Calculated properties

Q: What does B3LYP-D4/C-PCM with no outer waters give for the [Ta(C6H6O7)(OH)3(H2O)] species in an aqueous medium (distorted octahedral, singlet, ligand bound by 1 alcohol O and 1 carboxyl O, protonated at carboxyl O ×2; ligand, in any protonation state: citrate)?
A: The bond length from Ta to the ligand's alcohol O is 1.996 Å, the tantalum–carboxyl oxygen bond length is 2.110 Å, the shortest Ta–O(hydroxide) distance is 1.915 Å, the largest Ta–O(hydroxido) bond distance is 1.920 Å and the length of the Ta–O(aqua) bond is 2.255 Å.